{"formula": "monoclinic ZrO2", "sg": "P21/c", "case": "Ta_Zr-Ga_Zr, most stable geometry for each charge state", "xc": "HSE06", "remark": "the supercell may bias an open shell's anisotropy; not checked against measurements", "lowest eigenvalue of the elastic dipole tensor in charge state -1, with the Fermi level at the VBM (positive for lattice expansion) [eV]": -17.0, "second-largest principal value of the elastic dipole tensor P_ij at q = -1 with the Fermi level at the valence band edge (positive sign for expansion) [eV]": -4.5, "largest principal value of the elastic dipole tensor in charge state -1 with the Fermi level at the VBM (positive for lattice expansion) [eV]": -1.6}
{"formula": "4H-SiC", "sg": "P63mc", "case": "S_C-O_C, most stable geometry for each charge state", "xc": "r²SCAN", "remark": "not checked against measurements", "lowest eigenvalue of the elastic dipole tensor in charge state +1, with the Fermi level at the VBM (positive for lattice expansion) [eV]": 7.3, "second-largest principal value of the elastic dipole tensor P_ij at q = +1 with the Fermi level at the valence band edge (positive sign for expansion) [eV]": 11.8, "largest principal value of the elastic dipole tensor in charge state +1 with the Fermi level at the VBM (positive for lattice expansion) [eV]": 31.1}
{"formula": "wurtzite AlN", "sg": "P63mc", "case": "S_N-C_N, most stable geometry for each charge state", "xc": "r²SCAN", "remark": "not checked against measurements", "algebraically smallest eigenvalue of P_ij, the elastic dipole tensor, in the 0 charge state (positive if the crystal expands) [eV]": 19.0, "intermediate principal elastic dipole component, charge 0 (sign convention: positive = expansive) [eV]": 22.2, "largest eigenvalue of the defect force-dipole tensor at charge 0 (positive when the defect expands the lattice) [eV]": 22.2}
{"formula": "HfZrO4", "sg": "Pc", "case": "W on Hf's site next to Y on Hf's site, an ordered alloy, in its lowest form at each charge", "xc": "DD-r2SCAN", "remark": "the supercell may bias an open shell's anisotropy; not checked against measurements", "lowest eigenvalue of the elastic dipole tensor in charge state -1, with the Fermi level at the VBM (positive for lattice expansion) [eV]": 3.9, "second-largest principal value of the elastic dipole tensor P_ij at q = -1 with the Fermi level at the valence band edge (positive sign for expansion) [eV]": 7.3, "largest principal value of the elastic dipole tensor in charge state -1 with the Fermi level at the VBM (positive for lattice expansion) [eV]": 10.9}
{"formula": "cubic Sc2O3", "sg": "Ia-3", "case": "Zr_Sc-Zr_Sc, most stable geometry for each charge state", "xc": "HSE06", "remark": "not checked against measurements", "algebraically smallest eigenvalue of P_ij, the elastic dipole tensor, in the 0 charge state (positive if the crystal expands) [eV]": 4.9, "intermediate principal elastic dipole component, charge 0 (sign convention: positive = expansive) [eV]": 6.3, "largest eigenvalue of the defect force-dipole tensor at charge 0 (positive when the defect expands the lattice) [eV]": 8.8}
{"formula": "c-BN", "case": "Pt_i defect, at the lowest point of the migration energy curve", "xc": "HSE06", "remark": "not checked against measurements", "algebraically smallest eigenvalue of P_ij, the elastic dipole tensor, in the 0 charge state (positive if the crystal expands) [eV]": 47.5, "intermediate principal elastic dipole component, charge 0 (sign convention: positive = expansive) [eV]": 49.9, "largest eigenvalue of the defect force-dipole tensor at charge 0 (positive when the defect expands the lattice) [eV]": 81.8}
{"formula": "GaSb-I", "case": "H_i-V_Ga, most stable geometry for each charge state", "xc": "DD-r2SCAN", "remark": "not checked against measurements", "lowest eigenvalue of the elastic dipole tensor in charge state -2, with the Fermi level at the VBM (positive for lattice expansion) [eV]": -4.9, "second-largest principal value of the elastic dipole tensor P_ij at q = -2 with the Fermi level at the valence band edge (positive sign for expansion) [eV]": -3.4, "largest principal value of the elastic dipole tensor in charge state -2 with the Fermi level at the VBM (positive for lattice expansion) [eV]": -3.4}
{"formula": "diamond cubic Si", "sg": "Fd-3m", "case": "Zn on Si's site next to interstitial Cr, in its lowest form at each charge", "xc": "r²SCAN", "lowest eigenvalue of the elastic dipole tensor in charge state -1, with the Fermi level at the VBM (positive for lattice expansion) [eV]": 3.9, "second-largest principal value of the elastic dipole tensor P_ij at q = -1 with the Fermi level at the valence band edge (positive sign for expansion) [eV]": 3.9, "largest principal value of the elastic dipole tensor in charge state -1 with the Fermi level at the VBM (positive for lattice expansion) [eV]": 5.1}
{"formula": "polar orthorhombic HfO2", "sg": "Pca21", "case": "H_i-Sr_Hf, most stable geometry for each charge state", "xc": "DD-r2SCAN", "remark": "not checked against measurements", "lowest eigenvalue of the elastic dipole tensor in charge state -1, with the Fermi level at the VBM (positive for lattice expansion) [eV]": 16.3, "second-largest principal value of the elastic dipole tensor P_ij at q = -1 with the Fermi level at the valence band edge (positive sign for expansion) [eV]": 22.4, "largest principal value of the elastic dipole tensor in charge state -1 with the Fermi level at the VBM (positive for lattice expansion) [eV]": 27.2}
{"formula": "tetragonal rutile SnO2", "case": "Ir_Sn defect, most stable geometry for each charge state", "xc": "r²SCAN", "remark": "the supercell may bias an open shell's anisotropy; not checked against measurements", "lowest eigenvalue of the elastic dipole tensor in charge state +1, with the Fermi level at the VBM (positive for lattice expansion) [eV]": -8.1, "second-largest principal value of the elastic dipole tensor P_ij at q = +1 with the Fermi level at the valence band edge (positive sign for expansion) [eV]": -5.3, "largest principal value of the elastic dipole tensor in charge state +1 with the Fermi level at the VBM (positive for lattice expansion) [eV]": -4.0}
{"formula": "α-quartz SiO2", "sg": "P3221", "case": "Hf on Si's site next to interstitial Na, in its lowest form at each charge", "xc": "DD-r2SCAN", "remark": "not checked against measurements", "lowest eigenvalue of the elastic dipole tensor in charge state +1, with the Fermi level at the VBM (positive for lattice expansion) [eV]": 1.8, "second-largest principal value of the elastic dipole tensor P_ij at q = +1 with the Fermi level at the valence band edge (positive sign for expansion) [eV]": 7.0, "largest principal value of the elastic dipole tensor in charge state +1 with the Fermi level at the VBM (positive for lattice expansion) [eV]": 15.8}
{"formula": "bixbyite In2O3", "case": "F_i-Zn_In, most stable geometry for each charge state", "xc": "r²SCAN", "remark": "the supercell may bias an open shell's anisotropy; not checked against measurements", "lowest eigenvalue of the elastic dipole tensor in charge state -1, with the Fermi level at the VBM (positive for lattice expansion) [eV]": -0.5, "second-largest principal value of the elastic dipole tensor P_ij at q = -1 with the Fermi level at the valence band edge (positive sign for expansion) [eV]": 2.1, "largest principal value of the elastic dipole tensor in charge state -1 with the Fermi level at the VBM (positive for lattice expansion) [eV]": 7.3}
{"formula": "alpha-quartz GeO2", "case": "P_Ge-Al_Ge, most stable geometry for each charge state", "xc": "HSE06", "remark": "not checked against measurements", "algebraically smallest eigenvalue of P_ij, the elastic dipole tensor, in the 0 charge state (positive if the crystal expands) [eV]": -3.0, "intermediate principal elastic dipole component, charge 0 (sign convention: positive = expansive) [eV]": -1.8, "largest eigenvalue of the defect force-dipole tensor at charge 0 (positive when the defect expands the lattice) [eV]": 0.6}
{"formula": "theta-Al2O3", "case": "Si_Al-N_O, most stable geometry for each charge state", "xc": "r²SCAN", "remark": "the supercell may bias an open shell's anisotropy; not checked against measurements", "lowest eigenvalue of the elastic dipole tensor in charge state +1, with the Fermi level at the VBM (positive for lattice expansion) [eV]": -4.4, "second-largest principal value of the elastic dipole tensor P_ij at q = +1 with the Fermi level at the valence band edge (positive sign for expansion) [eV]": 2.0, "largest principal value of the elastic dipole tensor in charge state +1 with the Fermi level at the VBM (positive for lattice expansion) [eV]": 2.2}
{"formula": "wurtzite ZnO", "case": "Rh_Zn defect, most stable geometry for each charge state", "xc": "DD-r2SCAN", "remark": "not checked against measurements", "algebraically smallest eigenvalue of P_ij, the elastic dipole tensor, in the 0 charge state (positive if the crystal expands) [eV]": 5.5, "intermediate principal elastic dipole component, charge 0 (sign convention: positive = expansive) [eV]": 5.9, "largest eigenvalue of the defect force-dipole tensor at charge 0 (positive when the defect expands the lattice) [eV]": 5.9}
{"formula": "rock-salt TaC", "sg": "Fm-3m", "case": "Ni on Ta's site next to a vacancy of Ta, in the lowest form on its migration path", "xc": "PBEsol", "remark": "a rival form or path lies close; not checked against measurements", "lowest eigenvalue of the elastic dipole tensor (positive for lattice expansion) [eV]": -12.1, "second-largest principal component of the elastic dipole tensor (positive if the defect expands the lattice) [eV]": -7.5, "largest eigenvalue of the defect force-dipole tensor (positive when the defect expands the lattice) [eV]": -5.0}
{"formula": "Cu2O", "sg": "Pn-3m", "case": "Cl on O's site next to Cl on O's site, in its lowest form at each charge", "xc": "DD-r2SCAN", "remark": "the supercell may bias an open shell's anisotropy; not checked against measurements", "lowest eigenvalue of the elastic dipole tensor in charge state -1, with the Fermi level at the VBM (positive for lattice expansion) [eV]": -9.8, "second-largest principal value of the elastic dipole tensor P_ij at q = -1 with the Fermi level at the valence band edge (positive sign for expansion) [eV]": -5.4, "largest principal value of the elastic dipole tensor in charge state -1 with the Fermi level at the VBM (positive for lattice expansion) [eV]": -1.7}
{"formula": "rock-salt MgO", "case": "Ti_Mg-Ga_Mg, most stable geometry for each charge state", "xc": "r²SCAN", "remark": "the supercell may bias an open shell's anisotropy; not checked against measurements", "lowest eigenvalue of the elastic dipole tensor in charge state -1, with the Fermi level at the VBM (positive for lattice expansion) [eV]": 10.6, "second-largest principal value of the elastic dipole tensor P_ij at q = -1 with the Fermi level at the valence band edge (positive sign for expansion) [eV]": 17.5, "largest principal value of the elastic dipole tensor in charge state -1 with the Fermi level at the VBM (positive for lattice expansion) [eV]": 20.6}
{"formula": "cubic Y2O3", "sg": "Ia-3", "case": "N_O-Ca_Y, most stable geometry for each charge state", "xc": "r²SCAN", "remark": "the supercell may bias an open shell's anisotropy; not checked against measurements", "lowest eigenvalue of the elastic dipole tensor in charge state -1, with the Fermi level at the VBM (positive for lattice expansion) [eV]": 3.9, "second-largest principal value of the elastic dipole tensor P_ij at q = -1 with the Fermi level at the valence band edge (positive sign for expansion) [eV]": 5.3, "largest principal value of the elastic dipole tensor in charge state -1 with the Fermi level at the VBM (positive for lattice expansion) [eV]": 7.6}
{"formula": "diamond-cubic Ge", "sg": "Fd-3m", "case": "In on Ge's site next to N on Ge's site, in its lowest form at each charge", "xc": "HSE06", "algebraically smallest eigenvalue of P_ij, the elastic dipole tensor, in the 0 charge state (positive if the crystal expands) [eV]": -8.0, "intermediate principal elastic dipole component, charge 0 (sign convention: positive = expansive) [eV]": -8.0, "largest eigenvalue of the defect force-dipole tensor at charge 0 (positive when the defect expands the lattice) [eV]": -6.5}
{"formula": "HfSiO4", "sg": "I41/amd", "case": "V_O-Si_Hf, most stable geometry for each charge state", "xc": "HSE06", "remark": "not checked against measurements", "lowest eigenvalue of the elastic dipole tensor in charge state +2, with the Fermi level at the VBM (positive for lattice expansion) [eV]": -29.7, "second-largest principal value of the elastic dipole tensor P_ij at q = +2 with the Fermi level at the valence band edge (positive sign for expansion) [eV]": -8.2, "largest principal value of the elastic dipole tensor in charge state +2 with the Fermi level at the VBM (positive for lattice expansion) [eV]": 0.7}
{"formula": "wurtzite GaN", "case": "Ge_Ga-Fe_Ga, most stable geometry for each charge state", "xc": "r²SCAN", "remark": "not checked against measurements", "lowest eigenvalue of the elastic dipole tensor in charge state +1, with the Fermi level at the VBM (positive for lattice expansion) [eV]": -1.5, "second-largest principal value of the elastic dipole tensor P_ij at q = +1 with the Fermi level at the valence band edge (positive sign for expansion) [eV]": 1.4, "largest principal value of the elastic dipole tensor in charge state +1 with the Fermi level at the VBM (positive for lattice expansion) [eV]": 1.6}
{"formula": "CuAu-I ordered InGaAs2", "sg": "P-4m2", "case": "V_Ga-Sn_In, alloy with ordered site occupancies, energetically preferred defect structure taken separately for each charge", "xc": "DD-r2SCAN", "remark": "not checked against measurements", "lowest eigenvalue of the elastic dipole tensor in charge state -1, with the Fermi level at the VBM (positive for lattice expansion) [eV]": -8.7, "second-largest principal value of the elastic dipole tensor P_ij at q = -1 with the Fermi level at the valence band edge (positive sign for expansion) [eV]": -4.1, "largest principal value of the elastic dipole tensor in charge state -1 with the Fermi level at the VBM (positive for lattice expansion) [eV]": -2.6}
{"formula": "beta-Si3N4", "sg": "P63/m", "case": "Hf on Si's site next to Mg on Si's site, in its lowest form at each charge", "xc": "DD-r2SCAN", "remark": "the supercell may bias an open shell's anisotropy; not checked against measurements", "lowest eigenvalue of the elastic dipole tensor in charge state -1, with the Fermi level at the VBM (positive for lattice expansion) [eV]": 17.7, "second-largest principal value of the elastic dipole tensor P_ij at q = -1 with the Fermi level at the valence band edge (positive sign for expansion) [eV]": 39.2, "largest principal value of the elastic dipole tensor in charge state -1 with the Fermi level at the VBM (positive for lattice expansion) [eV]": 41.9}
{"formula": "zinc-blende BAs", "case": "Si_i defect, at the lowest point of the migration energy curve", "xc": "PBEsol", "remark": "a rival form or path lies close; not checked against measurements", "algebraically smallest eigenvalue of P_ij, the elastic dipole tensor, in the 0 charge state (positive if the crystal expands) [eV]": 14.6, "intermediate principal elastic dipole component, charge 0 (sign convention: positive = expansive) [eV]": 19.5, "largest eigenvalue of the defect force-dipole tensor at charge 0 (positive when the defect expands the lattice) [eV]": 36.0}
{"formula": "rhombohedral LaAlO3", "case": "V_O-Hf_Al, most stable geometry for each charge state", "xc": "HSE06", "remark": "rough, as the host's stress is far from linear; the supercell may bias an open shell's anisotropy; not checked against measurements", "lowest eigenvalue of the elastic dipole tensor in charge state -1, with the Fermi level at the VBM (positive for lattice expansion) [eV]": 14.1, "second-largest principal value of the elastic dipole tensor P_ij at q = -1 with the Fermi level at the valence band edge (positive sign for expansion) [eV]": 16.9, "largest principal value of the elastic dipole tensor in charge state -1 with the Fermi level at the VBM (positive for lattice expansion) [eV]": 19.6}
{"formula": "C", "sg": "Fd-3m", "case": "Si_C-Al_C, most stable geometry for each charge state", "xc": "r²SCAN", "remark": "the pair may not be bound", "algebraically smallest eigenvalue of P_ij, the elastic dipole tensor, in the 0 charge state (positive if the crystal expands) [eV]": 29.1, "intermediate principal elastic dipole component, charge 0 (sign convention: positive = expansive) [eV]": 61.5, "largest eigenvalue of the defect force-dipole tensor at charge 0 (positive when the defect expands the lattice) [eV]": 61.5}
{"formula": "zinc-blende GaAs", "sg": "F-43m", "case": "H_i-Si_Ga, most stable geometry for each charge state", "xc": "DD-r2SCAN", "remark": "the pair may not be bound", "lowest eigenvalue of the elastic dipole tensor in charge state +2, with the Fermi level at the VBM (positive for lattice expansion) [eV]": 4.2, "second-largest principal value of the elastic dipole tensor P_ij at q = +2 with the Fermi level at the valence band edge (positive sign for expansion) [eV]": 4.4, "largest principal value of the elastic dipole tensor in charge state +2 with the Fermi level at the VBM (positive for lattice expansion) [eV]": 8.6}
{"formula": "monoclinic Ga2O3", "case": "Fe_Ga-Ca_Ga, most stable geometry for each charge state", "xc": "HSE06", "remark": "the supercell may bias an open shell's anisotropy; not checked against measurements", "lowest eigenvalue of the elastic dipole tensor in charge state +1, with the Fermi level at the VBM (positive for lattice expansion) [eV]": 7.0, "second-largest principal value of the elastic dipole tensor P_ij at q = +1 with the Fermi level at the valence band edge (positive sign for expansion) [eV]": 8.7, "largest principal value of the elastic dipole tensor in charge state +1 with the Fermi level at the VBM (positive for lattice expansion) [eV]": 12.9}